Simulation summary

When Ge hopping between interstitial positions in bixbyite Y2O3 in Ia-3, #206 (4+ charge state) is calculated with HSE06, the three-dimensional migration energy is 2.15 eV.
When Pt hopping between interstitial positions in GaP (neutral charge state) is calculated with RPA+ on r2SCAN's orbitals, the three-dimensional diffusion barrier is 0.74 eV.